4H-carborundum, S(C)-V(C) associate, on the hexagonal site of C and the quasi-cubic site of C, net spin 0 μB at charge +2 and 1 μB at charge +1 by HISS (remark: such barriers missed their lab check, and real ones can be far lower) => non-radiative electron-capture barrier by Marcus theory, starting from charge state +2 0.33 eV, classical hole capture barrier at charge +1 from the configuration coordinate diagram 0.80 eV, Marcus barrier height for hole trapping at the defect with charge +1 0.31 eV